First-principles data

Mo₂CAl (P-6m2) was studied in LDA, where its density of states within about 0.2 eV of the Fermi level equals 0.577 states/eV per atom and its mean Fermi velocity equals 3.640 10⁵ m/s.
Within r2SCAN, ScAl3 (Pm-3m) (on the lattice of RhAl3) is found to have a resistivity at 300 K of 3.3 μΩ cm.
Within PET-OMAD-S (machine-learned potential), matlockite-type BaFBr (P4/nmm) (remark: without LO-TO splitting) is found to have a highest zone-center phonon frequency of 255 cm⁻¹.
Within GFN1-xTB (tight binding), SiSn (P-6m2) (+0.75% biaxial strain in the (0001) plane) is found to have a volume of 27.5 Å³ per atom.